First-principles data

* (V_O + F) near the interface of amorphous SiO2 with overlying monoclinic HfO2(001), distance to interface 1 = 0.7 Å, in m-HfO2: HSE (remark: one site in one model; a metastable level; its rebonding leaves an atom further out short of a bond; this method missed its lab check) Et − EV (+1/0, m-HfO2) 5.07 eV, Et − EV (0/-1, m-HfO2) 4.56 eV